Calculated properties

Within r2SCAN+rVV10, InRhF6 [R-3, no. 148] is found to have a largest Brillouin figure n⁷p²/ρv of 96.0 10⁻⁹ m² s/kg, a change of the mean refractive index with pressure of 6.16 10⁻³ per GPa, a largest stress-optic coefficient of 15.38 per TPa and a largest acousto-optic figure of merit for longitudinal sound of 4.55 10⁻¹⁵ s³/kg. Within r²SCAN, NaTbW2O8 [P2, no. 3] is found to have an energy of formation of -2.73 eV/atom. ZnAl7 [Fm-3m, no. 225] (compare: elements) was studied in BEEF-vdW, where its formation energy in BEEF-vdW equals 0.020 eV per atom and its spread of the formation energy over BEEF-vdW's ensemble equals 0.005 eV per atom. Within Boltzmann equation in PET-MAD, on a structure that the potential relaxed and DFT didn't, AuScS2 [P63/mmc, no. 194] (temperature: 300) is found to have a mean lattice thermal conductivity at 300 K by the Boltzmann equation in a learned potential of 8.68 W/(m K), a lattice thermal conductivity in its best direction at 300 K by the Boltzmann equation in a learned potential of 9.58 W/(m K), a lattice thermal conductivity in its worst direction at 300 K by the Boltzmann equation in a learned potential of 8.24 W/(m K), a ratio of the best direction's lattice thermal conductivity to the worst's at 300 K by the Boltzmann equation in a learned potential of 1.16, a mean lattice thermal conductivity with one isotope of each element at 300 K by the Boltzmann equation in a learned potential of 8.71 W/(m K) and a mean width of the phonons, as a share of their frequency, at 300 K by the Boltzmann equation in a learned potential of 1.5 %. AlTi2O5 [Cmcm, no. 63] was studied in r²SCAN, where its ratio of the second-greatest to the greatest of the three principal plasma energies equals 0.96, its mean ε2 of the transitions between bands from 800 to 2500 nm equals 3.4, its mean absorption of a small sphere in water from 700 to 1350 nm equals 10.0 μm² per μm³ and its mean absorption of a small sphere in water from 400 to 700 nm equals 0.5 μm² per μm³. Within r²SCAN, Cu10ZnNiTe8 [P-4] is found to have a net moment of 0.00 μB/atom. Mo2PoO8 [P3m1] was studied in HSE06, where its calculated least direct gap equals 4.53 eV. Within r²SCAN, TiVCN [R3m, no. 160] is found to have a volume of 9.2 Å³/atom. Within HSE06, Rb2Cd2O3 [P21/c, no. 14] is found to have a calculated least direct gap of 1.95 eV. AlB2-type yttrium diboride was studied in r²SCAN, where its density equals 5.04 g/cm³ and its states at Fermi level equals 0.28 per eV per atom. When it is measured, the density is 5.05 g/cm³ (AlB2 type, calculated from lattice parameters). Within r²SCAN, MgSc2F8 [Amm2, no. 38] is found to have a volume of 15.3 Å³/atom. Within r2SCAN, from the optical spectrum, LuN6 [P63/m] is found to have a plasma energy of the free electrons of 1.55 eV. Within PBE, LuRhH3 [Pm-3m] is found to have a volume of 9.5 Å³/atom. Within r²SCAN, pyrite-type iridium ditelluride is found to have a net moment of 0.00 μB/atom. Within r²SCAN, zircon-type ScPO4 [I41/amd] is found to have a strongest infrared line between 770 and 1250 cm⁻¹ of 987 cm⁻¹, a share of the strongest infrared line between 770 and 1250 cm⁻¹ in the strength of all of 39 %, a strength of the strongest infrared line between 770 and 1250 cm⁻¹ of 2285 km/mol per formula unit and a strength per volume of all the infrared lines between 770 and 1250 cm⁻¹ of 54.96 km/mol per Å³. BeB2Se4 [P42/m, no. 84] was studied in HSE06, where its calculated band gap equals 3.11 eV.